DFT results

According to HSE06, FrReF$_8$ [No. 129] has a computed lowest direct bandgap of 3.71 eV, a computed E$_g$^SOC of 3.31 eV and a computed E$_g$^dir (with SOC) of 3.31 eV.
At the HSE06 level, Rb$_2$Tl$_2$Se$_3$ [No. 12] shows a computed lowest direct bandgap of 1.01 eV, a computed E$_g$^SOC of 0.66 eV and a computed E$_g$^dir (with SOC) of 0.99 eV.
At the HSE06 level, vistepite (Mn$_4$SnH$_2$Si$_4$B$_2$O$_{18}$) shows a computed lowest direct bandgap of 4.63 eV and a computed E$_g$^SOC of 4.54 eV.
At the HSE06 level, Ba$_2$HgS$_5$ [No. 62] shows a computed lowest direct bandgap of 2.67 eV, a computed E$_g$^SOC of 2.66 eV and a computed E$_g$^dir (with SOC) of 2.66 eV.
At the r2SCAN+rVV10 level, Tl$_3$InGa$_2$I$_6$ [No. 12] shows a computed lowest direct bandgap of 1.69 eV and a computed E$_g$^SOC of 1.49 eV.
At the HSE06 level, NpBrCl$_4$ [No. 2] shows a computed lowest direct bandgap of 1.85 eV.
According to HSE06, Sr2GdTaO6 [P21/c] has a computed lowest direct bandgap of 5.29 eV and a computed E$_g$^SOC of 5.22 eV.
At the HSE06 level, MnSbSe$_2$Cl [No. 12] shows a computed lowest direct bandgap of 2.18 eV and a computed E$_g$^SOC of 1.96 eV.
At the HSE06 level, LiAsF6 [R-3] shows a computed lowest direct bandgap of 8.39 eV and a computed E$_g$^SOC of 8.38 eV.
According to HSE06, Cu(IO$_3$)$_2$·2H$_2$O [No. 14] has a computed lowest direct bandgap of 4.08 eV and a computed E$_g$^SOC of 4.01 eV.
According to HSE06, RbKThCl$_6$ [No. 163] has a computed lowest direct bandgap of 6.74 eV, a computed E$_g$^SOC of 6.70 eV and a computed E$_g$^dir (with SOC) of 6.70 eV.
According to HSE06, CsMg$_4$SbAs$_2$ [No. 123] has a computed lowest direct bandgap of 1.53 eV, a computed E$_g$^SOC of 1.43 eV and a computed E$_g$^dir (with SOC) of 1.43 eV.
At the HSE06 level, K$_2$Co$_3$(SO$_4$)$_3$(OH)$_2$·2H$_2$O [No. 36] shows a computed lowest direct bandgap of 4.86 eV.
At the HSE06 level, Tl$_3$Tb$_2$YS$_6$ [No. 12] (remark: 4f levels left out) shows a computed lowest direct bandgap of 2.62 eV, a computed E$_g$^SOC of 1.98 eV and a computed E$_g$^dir (with SOC) of 2.40 eV.
At the r²SCAN level, SbP$_2$O$_7$ [No. 33] shows a computed lowest direct bandgap of 3.08 eV and a computed E$_g$^SOC of 3.06 eV.
According to HSE06, Cs$_3$Ho$_2$Br$_9$ [No. 167] (remark: 4f levels left out) has a computed lowest direct bandgap of 5.21 eV.